Simulation summary

- orthorhombic ScTaB$_2$ (#31): GGA-PBEsol lattice constant a 3.133 Å, lattice constant b 6.424 Å, lattice constant c 4.702 Å, density 8.687 g/cm³, mean distance to the nearest neighbour 2.139 Å, shortest distance between two atoms 1.852 Å